[optB86b-vdW] YB₂C₂ (I4/mcm, no. 140), (101) surface plane, 6.4 Å thick film (remark: doubtful: it includes the strain energy of another functional's geometry): surface formation energy = 2.00 J/m^2
[PBEsol] Ba2In3GaO8 (R-3m): bulk modulus B = 120 GPa
[r2SCAN] ordered Hf₂.₅Zr₀.₅CN₂ (P3̄m1, no. 164): DOS within ~0.4 eV of EF = 0.242 states/eV per atom
[r2SCAN+D4] B₄P₂AsSb (R3m, no. 160), (112̄0) surface plane, 5.1 Å thick film: surface formation energy = 1.64 J/m^2
[EAM (force field)] Ag₈Pt (I4/mmm, no. 139): atomic volume = 16.6 Å^3/atom
[HISS] Zr2TiMoC4 (P-1), Ge substituting for C (next to 2 Mo, 1 Ti and 3 Zr), 1 in 16: DOS within ~0.4 eV of EF = 0.189 states/eV per atom
[PBEsol] RhV₆Si (Pm3̄, no. 200), As atom occupying a Si lattice site, on 1 of 4 sublattice sites: DOS within ~0.4 eV of EF = 1.146 states/eV per atom
[WC] NiCoAs (F4̄3m, no. 216): calculated energy band gap = 0.00 eV